Computed values

[LAK on r²SCAN geometries] amorphous indium gallium zinc oxide with an atomic ratio of In:Ga:Zn = 1:4:1, O atom (bonded to 2 Ga and 1 Zn; 3.91 Å from the defect) at an O vacancy holding one H (charge +1; as H on metal; the missing O was bonded to 2 Ga and 1 Zn; nearest metals Ga at 1.9 Å, Ga at 1.9 Å, Zn at 2.3 Å, Zn at 3.6 Å and Zn at 3.7 Å) (remark: such values missed their lab check; a learned potential made the glass): C_Q(¹⁷O) = 5.39 MHz
[r²SCAN with a full core hole] amorphous indium gallium oxide with an atomic In:Ga ratio of 1:5, O atom (neighbours Ga at 1.83 Å (which has 4 O), Ga at 1.89 Å (4 O), Ga at 2.14 Å (5 O); 1.45 Å from the defect) at an O vacancy (charge +2; the missing O was bonded to 1 In and 2 Ga; nearest metals Ga at 1.7 Å, Ga at 2.3 Å, In at 2.5 Å, Ga at 3.0 Å and Ga at 3.2 Å), spectral broadening 1 eV, measured ZnO peak used as the energy calibration standard (remark: such values missed their lab check; a learned potential made the glass): E_onset (O K-edge, σ = 0.25 Mb) = 532.09 eV, O K-edge absorption centroid position in the 528–548 eV window = 538.71 eV, energy of the 1st of 3 peaks in the oxygen K-edge X-ray absorption spectrum = 533.9 eV, energy of the 2nd of 3 peaks in the O K-edge XANES = 539.9 eV, O K-edge absorption peak energy (3rd of 3 peaks) = 546.4 eV
[optB86b-vdW] 3-layer stack of α-In2Se3 (fourfold side down) in AbBcA CaAbC BcCaB stacking, stacking written from the bottom layer up, anion sites capitalized (remark: not checked against measurements; rough, as the gap is nearly or fully closed; sensitive to the choice of valence shells): perpendicular separation of neighbouring atomic planes across the gap between layers 1 and 2 from the bottom = 3.034 Å, perpendicular separation of neighbouring atomic planes across the gap between layers 2 and 3 from the bottom = 3.033 Å
[PBEsol ΔSCF on r²SCAN+rVV10 geometries] bare m-HfO2(-111) surface, surface O atom (bonded to 2 Hf, and to C of the adsorbate; level with the adsorbate-free surface's top heavy atom) beside intact adsorbed EtCOOH, 0.76 nm⁻² coverage (remark: its lab check passed, but had no case like this; at best metastable, as a reacted form is lower; a bond of the surface opens): O 1s core-level binding energy (CLBE, from the surface's pre-adsorption vacuum level, aligned to one measured peak) = 536.90 eV, O 1s binding energy shift relative to the substrate peak = 1.25 eV
[r²SCAN+rVV10] freestanding (111)-oriented HfO2 thin film 6 cation layers thick, cut from the ferroelectric orthorhombic Pca2_1 phase, polar axis: c, cell: 1×2 (90 Å²), adsorbates per cell: 2 OH⁻ on the positive face and 2 H⁺ on the negative, doping per cell: 1 Si_Hf, dopant position: outermost cation layer of the negative face (remark: not checked against measurements; sensitive to the arrangement of H; the k-mesh can miss a band edge): IP of the P+ surface = 6.43 eV, E_vac − E_VBM at the negative polar surface = 6.36 eV, EA (positive polar face) = 1.95 eV, electron affinity E_vac − EC on the side with negative bound polarization charge = 1.88 eV, theoretical bandgap energy (counting any surface states) = 4.47 eV
[DFT-PBEsol] Mg segregant at the Ta-terminated Mo(110)/WC-type TaN(0001) coincidence interface, A = 1.05 nm² per solute, coincidence lattice of 15:14 surface meshes, azimuthal rotation 0.4°, TaN strained by 1.4% and -0.7% (remark: the same calculation in r2SCAN missed its lab check; an idealized interface, with no sites tried inside the TaN): change in Griffith work of interfacial separation per solute atom (Rice-Wang, negative if embrittling), solute on the molybdenum fracture surface = -1.31 eV
[r²SCAN+rVV10] amorphous HfAl2O5, reaction Hf-O + HCl → Hf-Cl + H-O of one molecule with one Hf-O bond, at one 2.27 Å bond picked as typical, with the attacked Hf bonded to 7 O, and the leaving O to 3 Al and 1 Hf at angles of 79°, 100° and 125° to the bond (remark: this method missed its lab check on reaction energies; a learned potential made the glass; other bonds change too; the search is unsure in glasses with a metal; the molecule falls apart with no barrier): Gibbs free energy of reaction at 25 °C with each gas at 1 bar = 1.96 eV, Gibbs free energy of reaction at 400 °C with each gas at 1 bar = 2.59 eV, Gibbs free energy of reaction at 900 °C with each gas at 1 bar = 3.41 eV
[PBE0-D3(BJ)/SMD//B3LYP-D4] reaction in water in which HF, acting with HCl, cleaves the Si–O bond of a Si(OH)F2-OSi(OH)3 cluster used to model SiO2, 3 more waters included explicitly, 1 mol dm⁻³ etchant with its components already associated, proceeds associatively (remark: this method missed its lab check): activation free energy at 25 °C (largest rise from the reactants or any earlier minimum) = 36.8 kJ/mol, log10 k (Eyring, per bond, k in s⁻¹, 25 °C, 1 M preassociated etchant) = 6.3
[r²SCAN+rVV10] uncovered (111) face of platinum, O atom (in CO; bonded to C) of the adsorbed product of the step W(CO)6 → W(CO)5* + CO*, 0.94 nm⁻² coverage (remark: the program warned about the relaxation's electronic state; the product may have lower forms): bond distance R(O–C) = 1.18 Å, height above the topmost non-hydrogen atom of the adsorbate-free surface = 2.6 Å
[hybrid DFT (HSE06)] alpha-aluminium oxide, lanthanum substituting for aluminum complexed with yttrium substituting for aluminum, charge -1, spin 1/2, about C1 symmetry, nucleus: Al with 6 O at 1.80 to 1.99 Å, 4.72 Å from the atom with the most spin: quadrupole coupling constant CQ(²⁷Al) = -5.89 MHz, electric field gradient asymmetry parameter = 0.38, atomic spin population (Voronoi partitioning) = 0.009 electrons, integrated s spin density inside the atomic PAW sphere = 0.005 electrons, atomic p spin population ρp (PAW sphere) = 0.003 electrons, d-projected spin magnetization within the atom's PAW sphere = 0.001 electrons
[r²SCAN+rVV10] Lu-doped polar orthorhombic HfO2 (Pca2₁) with Lu on 6.25% of cation sites and charge-compensating vacancies on 1.56% of O sites, ε = 0% (biaxial), (001) film, Hf30Lu2O63 SQS supercell, uniform P reversal along the tetragonal-mediated path (remark: this method missed its lab check; real films switch at far lower fields): forward-switching intrinsic Ec, from the steepest gradient of the energy–polarization path = 15.1 MV/cm, intrinsic coercive field for backward switching, from the steepest slope of the energy path = 14.2 MV/cm
[rev-vdW-DF2//r²SCAN+rVV10] bare RuO2(110), reaction Si2Cl6 → SiCl3* + SiCl3* (dissociative adsorption; SiCl3 = trichlorosilyl), 1.18 nm² cell (remark: not checked against measurements; its electronic state is in doubt; r2SCAN+rVV10's magnetism here may be an artefact): E_ads of the unreacted molecule (negative = bound) = -1.13 eV, E_rxn (product vs. separated reactants) = -2.85 eV, reaction energy relative to the separated reactants, product at the best site found = -5.34 eV
[r²SCAN with HSE06 band edges] fluorite calcium difluoride, carbon substituting for fluorine, growth conditions chosen to minimise the dopant's formation energy, chemical potentials of 0 eV (C) and -6.02 eV (F) referenced to the elements (remark: not checked against measurements): defect formation energy at the valence band maximum (q = +2) = -3.33 eV, defect formation energy at the valence band maximum (q = +1) = 0.45 eV, defect formation energy at the valence band maximum (q = -1) = 11.99 eV, defect formation energy at the valence band maximum (q = -2) = 20.24 eV
[DFT (r2SCAN)] NiAl (nickel monoaluminide) (space group Pm-3m), chromium substituting for nickel: QTAIM atomic charge q(Cr) = -0.33 e, Cr magnetic moment = 2.95 μB, V_rel = 5.5 Å^3, shortest Cr-Al interatomic distance = 2.56 Å, shortest Cr-Ni interatomic distance = 2.81 Å
[ωB97M-V//ωB97X-D3(BJ)] the product complex of the gas-phase ligand exchange Pt(CH3)Cl(CO)2 + Al(CH3)3 → Pt(CH3)2(CO)2 + Al(CH3)2Cl, singlet (remark: not checked against measurements): enthalpy minus the summed enthalpies of the isolated reactants, all at 298 K = -122.5 kJ/mol
[HSE06 on r²SCAN geometries] amorphous indium gallium zinc oxide with an atomic ratio of In:Ga:Zn = 2:1:2, O atom (bonded to 3 In and 1 Zn; 3.50 Å from the defect) at an O vacancy (charge 0; the missing O was bonded to 2 In and 2 Ga; nearest metals In at 1.9 Å, Ga at 2.1 Å, Ga at 2.2 Å, In at 2.4 Å and Zn at 2.9 Å) (remark: such values missed their lab check; a learned potential made the glass; it may ionize in a larger cell): C_Q(¹⁷O) = -3.84 MHz
[LAK on r²SCAN geometries] amorphous Ga-Zn oxide (Ga:Zn = 1:1), H atom (of a hydroxyl; nearest O at 0.994 and 1.69 Å; its O has Ga at 1.88 Å (which has 5 O), Zn at 2.02 Å (4 O)) at interstitial H (charge +1; as a hydroxyl; nearest metals Zn at 2.2 Å, Ga at 2.3 Å, Zn at 2.4 Å, Zn at 2.6 Å and Ga at 2.6 Å) (remark: such values missed their lab check, which had only other elements; a learned potential made the glass): electric quadrupole coupling constant C_Q of the ²H nucleus = 0.201 MHz, quadrupolar asymmetry parameter ηQ = 0.10
[DFT (r2SCAN)] PtAl2 (space group Fm-3m), fluorite-type structure, under a constant hydrostatic pressure of 8 GPa, in tension along [111], other stresses relaxed, stress and strain counted from the hydrostatic state: deformation enthalpy at 1% elongation = 0.7 meV per atom, deformation enthalpy at 2.5% elongation = 4.2 meV per atom, deformation enthalpy at 5% elongation = 16.1 meV per atom, deformation enthalpy at 7.5% elongation = 35.2 meV per atom
[optB88-vdW//rev-vdW-DF2] reaction of adsorbed HI with adsorbed Cl to give adsorbed HCl and adsorbed I on Rh(111) pre-covered with 6.0 Cl atoms per nm², in-plane cell area 1.01 nm² (remark: not checked against measurements): ΔEr (each adsorbed species calculated separately) = -0.59 eV
[hybrid DFT (HSE06)] wurtzite AlN (space group P63mc), Hf on Al's site next to Sc on Al's site, charge -1, spin 1, about Cs symmetry, nucleus: N with 2 Al at 1.80 Å, 1 Hf at 2.05 Å and 1 Sc at 2.15 Å, 2.05 Å from the atom with the most spin: isotropic part of the nitrogen-14 hyperfine tensor = -1.66 MHz, ¹⁴N dipolar HFCC A_dip (A∥ = A_iso + 2A_dip) = -0.85 MHz, quadrupolar coupling constant CQ for nitrogen-14 = -0.72 MHz, electric field gradient asymmetry parameter = 0.64, atomic spin population (Voronoi partitioning) = 0.097 electrons, integrated s spin density inside the atomic PAW sphere = -0.001 electrons
[hybrid DFT (HSE06)] β-gallia (space group C2/m), iron substituting for gallium complexed with lithium substituting for gallium, charge -1, spin 2, on the Ga site with 4 O at a mean 1.84 Å and the Ga site with 6 O at a mean 2.00 Å, about C1 symmetry, nucleus: O with 2 Ga at 1.86 to 1.94 Å and 1 Fe at 1.95 Å, 1.95 Å from the atom with the most spin: ¹⁷O HFC principal value Aii (lowest in magnitude) = -11.3 MHz, intermediate-magnitude principal value of the ¹⁷O hyperfine tensor = -16.3 MHz, largest-magnitude principal value of the ¹⁷O hyperfine tensor = -22.7 MHz, core correction A1c to the ¹⁷O Fermi-contact hyperfine coupling = 4.63 MHz
[hybrid DFT (HSE06)] HfZrO4 (hafnium zirconate) (space group Cmmm), copper substituting for hafnium (remark: this charge state isn't settled): nearest-neighbor Cu-O distance (charge state -3) = 2.16 Å, distance of the Cu atom from the lattice site, charge -3 = 0.08 Å
[HSE06 on r²SCAN geometries] low-density amorphous InGaZnO4 (4.75 g/cm³), O atom (bonded to 2 In, 1 Ga and 1 Zn; 3.37 Å from the defect) at two interstitial H from a split H2 (charge 0; as one H on metal and a hydroxyl; the metals nearest to either H are Zn at 1.9 Å, In at 1.9 Å, Ga at 2.4 Å, In at 2.5 Å and Zn at 3.2 Å) (remark: such values missed their lab check; a learned potential made the glass): C_Q(¹⁷O) = 2.02 MHz
[DFT (r2SCAN)] F_O-doped rutile-type GeO2 (P42/mnm) at 1.04% O-site occupancy (7.5×10^20 cm^-3), neutral dopants on a regular lattice, r2SCAN cell of the dopant-free crystal, SOC off (remark: the same calculation in HSE06 missed its lab check): rigid-band blue shift of the absorption edge of the undoped host at the same electron density = 1.048 eV, electron effective mass from the plasma frequency (undoped host, rigid bands, same n) = 0.412 mₑ, bare plasma energy for the same number of electrons in the rigid bands of the undoped host = 1.58 eV
[DD-PBE0 on HSE06 geometries] 4H-carborundum (space group P6_3mc), antisite carbon on the silicon sublattice complexed with vanadium substituting for silicon, 4H polytype, charge 0, spin 1/2, on the quasi-cubic site of Si and the quasi-cubic site of Si, about C1 symmetry, nucleus: C with 3 Si at 1.87 to 1.88 Å and 1 V at 1.99 Å, 1.99 Å from the atom with the most spin: A_iso(¹³C) = -17.3 MHz, anisotropic ¹³C HFC A_aniso (A∥ = A_iso + 2A_aniso) = 0.91 MHz, atomic spin population (Voronoi partitioning) = -0.009 electrons
[TASK on r²SCAN geometries] cubic SrTiO3 (Pm-3m) with Y/(Y+Sr) = 12.5% (2.1×10²¹ cm⁻³), neutral dopants on a regular lattice, r2SCAN cell of the dopant-free crystal, SOC off (remark: the same calculation in HSE06 missed its lab check; forms that distort the whole host were lower): theoretical carrier-induced bandgap shift at matched electron density (undoped host, uniform neutralising background) = 0.203 eV, optical effective mass for the same electron doping modelled by a uniform neutralising background instead of dopants = 0.807 mₑ, unscreened plasma energy Ep of the undoped host with an equal conduction-electron density on a uniform positive background = 1.89 eV
[PBE0-D3(BJ)/SMD//B3LYP-D4] the aqueous cleavage of the Si-H bond of Si(OSiH3)(SiH3)2-H (a cluster model of silicon's native oxide) by HF with H3O⁺, 3 further explicit waters, etchant at 1 mol/L, its parts already together, associative path (remark: this method missed its lab check; the change with temperature is unreliable): log10 k (Eyring, per bond, k in s⁻¹, 80 °C, 1 M preassociated etchant) = -0.6
[DD-PBE0 on HSE06 geometries] MgO (space group Fm-3m), Ga on Mg's site next to Ga on Mg's site, charge -1, spin 1/2, about C2h symmetry, nucleus: Mg with 6 O at 2.01 to 2.12 Å, 4.45 Å from the atom with the most spin, mean of 2 alike (remark: this charge is never the stable one; the isotropic part lacks core polarization): isotropic part of the ²⁵Mg hyperfine tensor = -2.67 MHz, b(²⁵Mg) = (A∥ − a)/2 = -0.25 MHz
[G0W0@ωB97X-D3(BJ)//ωB97X-D3(BJ)] gaseous FeOBr2, name: dibromooxoiron (remark: not checked against measurements): ionization energy of occupied level 13, counted from the highest, degenerate levels grouped = 13.1 eV, ionization energy of occupied level 14, counted from the highest, degenerate levels grouped = 13.1 eV, ionization energy of occupied level 15, counted from the highest, degenerate levels grouped = 13.4 eV, ionization energy of occupied level 16, counted from the highest, degenerate levels grouped = 13.4 eV, ionization energy of occupied level 17, counted from the highest, degenerate levels grouped = 14.5 eV, ionization energy of occupied level 18, counted from the highest, degenerate levels grouped = 15.6 eV
[hybrid DFT (HSE06)] oxygen vacancy with incorporated fluorine near the interface between amorphous Al2O3 and the amorphous SiO2 beneath it, a-SiO2 side of interface 1, d = 0.5 Å (remark: one site in one model; includes a wider rearrangement of the stack; not checked against measurements): defect passivation energy, F2 molecule reference, mid-gap Fermi level of amorphous Al2O3 (negative = energy released) = -5.16 eV, passivation energy relative to HF less 1/2 H2, EF at midgap of amorphous Al2O3 (negative if exothermic) = -2.26 eV
[DFT-PBEsol] α-cristobalite SiO2(101) with a single-silanol density of 4.9 nm⁻², band of the torsion of SH bonded to Mo (mixed with the Mo-S stretch of SH bonded to Mo; one mode per cell) at the reacting site after the step O-MoOCl3* + H2S → O-MoOCl2(SH)* + HCl (earlier: MoOCl4 binds at O-H and loses Cl as HCl), in-plane cell area of 1.6 nm² (remark: not checked against measurements; the product may have lower forms; less sure, as it couples to atoms that were held): IIR per cell (E ⊥ surface) = 0.0 km/mol
[DFT (r2SCAN)] a Si dangling bond (backed by three C) with P in place of the Si near the interface of nitrided SiO2 on the polar faces of 4H-SiC, 0.7 Å into the 4H-SiC from interface 1, the Si face, (0001), of 4H-SiC against nitrided SiO2 (remark: one site in one model; the same calculation in HSE06 missed its lab check): Fermi level above the 4H-SiC VBM at which charge states +1 and 0 have equal formation energy = 0.36 eV